The initial uptake of SiH3Cl with no inhibitor on bare Si(100), with buckled dimers (p(2×2)) versus amorphous Si2N2O with 1.7 NH2, 3.4 OH and 3.4 NH per nm² (precursor at 10 Pa) was studied in transition-state theory on HSE06-D3(BJ)//r²SCAN+rVV10 (no better than guessing on published processes) (remark: r2SCAN+rVV10 missed its lab check on sticking probabilities; first steps on ideal surfaces, not a film's selectivity; one patch of a glass that a learned potential made; the slab has a lower form; this approach missed its lab check on selectivity), where its log10 R_uptake(bare Si) − log10 R_uptake(Si2N2O) at 400 °C equals 4.7, its log10 R_uptake(bare Si) − log10 R_uptake(Si2N2O) at 500 °C equals 4.1 and its log10 R_uptake(bare Si) − log10 R_uptake(Si2N2O) at 600 °C equals 3.2.